Computed values

PBE gives the (0001) surface of Pt₂Bi₃Sb (R3̄) (7.9 Å thin film) a work function of 4.08 eV.

LDA gives an isolated sheet of WMoTe₄ (Pm) (N = 2 layers) a work function of 4.69 eV.

LDA predicts that the (100) surface of Hf₂Al₃ (Fdd2) (4.7 Å thin film) has a work function of 4.30 eV.

AM05 predicts that the (001) surface of CoPt (Pmma) (18.2 Å thin film) has a work function of 5.27 eV.